Simulation summary

| Crystal | Symmetry | Case | Functional | Remark | Result |
|---|---|---|---|---|---|
| La2Cu2Ga | Immm | - | PBEsol | - | θD from elastic constants 200.7 K |
| HgLi2SiSe4 | I-42m | (100) facet, 5.7 Å thick layer | LDA | - | electron affinity (EA) 4.0 eV |
| Hf4C3Ge | P63/mmc | neutral C vacancy (site 1 of 2), vs. pure elements, 48 atoms/cell | r2SCAN | doubtful | formation energy 2.5 eV |
| Ag3Rh2Mg4 | P-3m1 | (10-10) facet, 3.8 Å thick layer | mBEEF | doubtful | near-Fermi-level density of states (DOS, window half-width ≈ 0.2 eV) 0.355 states/eV per atom |